DFT results

* nickel disilicide, close-packed B-type step (triangular microfacet) on the (111) surface, fluorite structure, unreconstructed, one layer high: RPBE on rescaled PBEsol geometries (remark: the same calculation in r2SCAN+rVV10 missed its lab check; not converged with the slab's thickness or the k-mesh) line energy of an isolated step (extrapolated from terraces 4.4 to 14.3 Å wide) 74.4 meV/Å